DFT results

1. Sc2Ni2Sn in P4/mbm: r²SCAN Fermi velocity (RMS average) 4.18 10⁵ m/s